PET-MAD-S 1.6 (machine-learned potential) predicts that KLiCdS₂ in I4̄m2, #119 (remark: without LO-TO splitting) has a maximum zone-center phonon frequency (no LO-TO splitting) of 340 cm^-1. HSE06+D3(BJ) predicts that Hf₂TiS₆ in P3̄m1, #164 has a theoretical lowest direct bandgap of 1.121 eV.